Task: estimate the r²SCAN result for In4RaSe7 (Pc, no. 7) (temperature: 150).
Answer: lattice thermal conductivity along c at 150 K by the Boltzmann equation in r2SCAN 0.41 W/(m K)